MnP-type palladium monogermanide by r²SCAN -> ρ_el-ph (T = 300 K, lowest-resistivity direction) 13.63 μΩ·cm
calcium difluoride (CaF2) (Pnma) by r²SCAN -> highest principal lattice thermal conductivity (LTC) at 300 K from an r2SCAN phonon BTE calculation 2.90 W/m-K
sodium tetrachloroindate (NaInCl4) (P2/c), temperature: 300, carriers: electrons, doping: 19 by r²SCAN -> AMSET-calculated n-type mobility at 300 K along the axis with the second-highest mobility 11 cm²/Vs, POP share of the total electron scattering rate at 300 K (pure crystal) 99 %, electron POP scattering rate at 300 K (undoped crystal) 273.7 per ps, electron mobility at n = 10¹⁹ cm⁻³ and 300 K (AMSET) 25 cm²/Vs, electrical conductivity at an electron concentration of 10¹⁹ cm⁻³ and 300 K (AMSET) 40 S/cm, maximum n-type power factor along the best axis at 300 K (AMSET) 3.1 μW/(cm K²)
MgInAlS4 (P3m1), temperature: 300 by Boltzmann equation in r2SCAN+rVV10 -> directionally averaged lattice thermal conductivity κ_L at 300 K from the r2SCAN phonon BTE 10.68 W/m-K, κ_lat along the lowest-conductivity axis (T = 300 K, BTE, r²SCAN) 1.41 W/m-K, ratio of largest to smallest principal lattice thermal conductivity at 300 K from the phonon Boltzmann equation at the r²SCAN level 10.84, r2SCAN+vdW average phonon linewidth-to-frequency ratio at 300 K 1.2 %
Ni3InGa2(10-11) (P6/mmm), without spin polarization by PBEsol -> γ_surf 1.70 J/m2
iron(II) pyrophosphate (Fe2P2O7) (P-1) by r2SCAN+U -> ΔH_f -2.23 eV/atom
boron iodide (BI3) (P63/m) by rev-vdW-DF2 -> net magnetic moment μ 0.00 μB/atom
ScPtZn(010) (Cmcm) by r²SCAN -> γ_surf 1.44 J/m2
Ag3Al (R3) by r²SCAN -> ρ 8.68 g/cc, E_hull (compound itself excluded from the hull) -4 meV per atom, E_coh 3.11 eV/atom, total DOS at the Fermi energy 0.16 per eV per atom; vs measured: Ag3Al (Mn type (cP20), P4332): density 8.7 g/cm³
triclinic bismuth nickel oxide by Boltzmann equation in r2SCAN+U (remark: without scattering by spins) -> r2SCAN+U Boltzmann-transport phonon thermal conductivity anisotropy factor (highest/lowest direction) at T = 300 K 1.47, lattice thermal conductivity along the least conductive direction at 300 K (BTE, r2SCAN+U) 2.65 W/m-K, average lattice thermal conductivity at 300 K from the Boltzmann transport equation with r2SCAN+U 3.21 W/m-K, orientationally averaged lattice contribution to the thermal conductivity for a crystallite size of 50 nm at 300 K (DFT+U, r2SCAN functional) 1.9 W/m-K
half-Heusler ScPtSb, temperature: 300, mass of: Sc, mass: 12.0 by Boltzmann equation in r2SCAN, with Sc's mass set to 12 -> share of κ_lat due to interband phonon tunnelling at 300 K (r2SCAN, Boltzmann equation, mass substitution on one element) 0.37 %, four-phonon scattering fraction for heat-carrying modes at 300 K from the Boltzmann transport equation with r2SCAN and an altered atomic mass for one element 8.3 %, mean free path above which phonons carry half of the heat at 300 K (Boltzmann transport equation, r²SCAN, altered mass for one element) 66.9 nm, lattice thermal conductivity along the a axis at 300 K from the Boltzmann transport equation in r2SCAN with the atomic mass of one element changed 15.12 W/m-K, b-axis lattice thermal conductivity at 300 K (BTE, r2SCAN) with the atomic mass of one element changed 15.12 W/m-K, lattice thermal conductivity along the c axis at 300 K (BTE, r2SCAN, one element's mass modified) 15.12 W/m-K
zinc-blende magnesium telluride by G0W0@r2SCAN (with r2SCAN's spin-orbit coupling added) -> calculated spin-orbit-corrected G0W0 minimum direct gap 3.92 eV, calculated ΔE_g (direct minus fundamental, SOC-corrected G0W0) 0.00 eV
ottemannite Sn2S3 (Pnma), temperature: 600, carriers: electrons, doping: 19 by AMSET, without screening, in r2SCAN with spin-orbit coupling -> n-type carrier mobility at 600 K computed with AMSET 12 cm²/Vs, n-type Seebeck coefficient S (10¹⁹ cm⁻³, 600 K, AMSET) -466 uV/K, maximum n-type power factor at 600 K (AMSET) 15.5 μW/(cm K²)
Heusler Rh2MnGe (Fm-3m) by PBEsol -> mean spin polarisation of the phonon-limited current 47 %, highest spin polarisation of the phonon-limited conductivity along any direction 47 %, absolute value of the average spin polarisation of the phonon-limited current 47 %, ρ_el-ph (T = 300 K, lowest-resistivity direction) 23.58 μΩ·cm
magnesium orthotellurate (Mg3TeO6) (R-3), temperature: 300 by Boltzmann equation in the hybrid HSE06 -> mean phonon thermal conductivity at 300 K from Boltzmann transport with the HSE06 hybrid functional 7.55 W/m-K, lowest directional lattice thermal conductivity at 300 K from the Boltzmann transport equation with HSE06 7.54 W/m-K, max-to-min anisotropy ratio of the phonon thermal conductivity at 300 K from HSE06 BTE calculations 1.00, HSE06 mean relative line width of the phonon modes at 300 K from the Peierls-Boltzmann equation 1.79 %, relative weight of the Wigner coherence term in κ_lat at 300 K (BTE with the HSE06 hybrid functional) 8.22 %
Sc5N4 (I4/m) by r²SCAN -> G-modulus 131 GPa, Young modulus 312 GPa
LiV2O5 (Pmn21) by r2SCAN+U -> net magnetic moment μ 0.00 μB/atom
Li3MoO4 (P-1) by r²SCAN -> bulk modulus B_0 92 GPa
barium digermanate (BaGe2O5) (Cmce), temperature: 600, bands: hse06, doping: 19 by r2SCAN's bands fitted to HSE06's (with spin-orbit coupling) -> bandgap of the input band structure (HSE06 with spin-orbit coupling, negative if the bands overlap) 3.97 eV
monoclinic silver monoxide by r²SCAN -> highest principal lattice thermal conductivity (LTC) at 300 K from an r2SCAN phonon BTE calculation 8.25 W/m-K, κ_L/κ_L,bulk for a grain size of 50 nm (r2SCAN, 300 K) 69.2 %
AgSb2As (P4mm) by r2SCAN+rVV10 -> ΔH_f 0.12 eV/atom
CsSnSe3 (P-1) by r2SCAN+rVV10 -> ΔH_f -0.82 eV/atom
Ag2CdSnTe3Se (Cm) by r2SCAN+rVV10 -> G-modulus 12 GPa, Young modulus 34 GPa
Y2Zr3Si4 (P41212) by r²SCAN -> ΔH_f -0.94 eV/atom
CdSiAsP (I212121) by full matrix elements in PBEsol, on HSE06's bands -> hole mobility calculated with full matrix elements 360 cm²/Vs
ScCdIn2 (P4/mmm) by phonons alone in r2SCAN, at 300 K -> conduction-electron mean free path at 300 K calculated with r2SCAN plus any correction for spin-orbit interaction 17.0 nm, intrinsic (phonon-limited) resistivity ρ at 300 K 9.82 μΩ·cm
Ti5CN4 (R-3m) by r²SCAN -> phonon-limited resistivity at 300 K along the most conductive direction (r2SCAN, with any spin-orbit correction) 18.84 μΩ·cm
V12CrSi3(101) (Pmmm) by r²SCAN -> work function φ 4.22 eV
MgAl2Te4 (I-4) by HSE06 -> net magnetic moment μ 0.00 μB/atom
B33 ZrAl by optB86b-vdW -> ΔH_f -0.47 eV/atom; vs measured: formation enthalpy -85 kJ/mol
La5AsS4(110) (I4/mmm) by r²SCAN -> work function φ 2.23 eV
wurtz-kesterite Li2ZnSnS4 by r²SCAN -> aa component of the lattice thermal conductivity tensor at 300 K (BTE with r2SCAN force constants) 8.81 W/m-K, BTE-calculated b-direction phonon thermal conductivity κ_ph at 300 K in r2SCAN 7.70 W/m-K, c-axis lattice thermal conductivity at 300 K from the Boltzmann transport equation with r2SCAN 7.84 W/m-K, phonon MFP at 50% of cumulative κ_L at 300 K from the Boltzmann transport equation with r2SCAN 115.7 nm, mean κ_lat at 300 K with no phonon–isotope scattering (r2SCAN phonon BTE) 8.06 W/m-K, 4-phonon to total scattering rate ratio τ_4ph⁻¹/τ_tot⁻¹ for heat-carrying modes at 300 K (r2SCAN) 10.9 %